According to WC, Li₂PbWO₆ in No. 83 (remark: doubtful: the gap is so narrow that the bands may be inverted) has an effective mass of electrons of 0.21 mₑ.
At the r²SCAN level, Ca₃Hf₃Si₂C₂ in No. 115 shows an enthalpy of formation of -0.3 eV per atom.
At the LDA level, WGeSi in No. 107 (remark: doubtful: it includes the strain energy of another functional's geometry) shows an enthalpy of formation of -0.2 eV per atom.
At the SevenNet-l3i5 (machine-learned potential) level, Y4SbO4Cl in C2/m shows an incompressibility of 71 GPa.